Calculated properties

Compound, Case, Functional, Remark, Binding energy offset of the cobalt 2p3/2 photoemission peak from the substrate's own peak [eV]
clean Co(0001), "surface Co atom (bonded to 9 Co, and to Cl of the adsorbate; 0.1 Å above the adsorbate-free surface's top heavy atom; one of 7 alike) beside reacted Si2Cl6 (split into Cl3Si2 (on Co) and 3 × Cl (on Co)), areal coverage of 1.19 per square nanometer", PBEsol ΔSCF on r²SCAN+rVV10 geometries, "its lab check passed, but had no case like this; other products may be lower; about the mean of a spin-split line", -0.28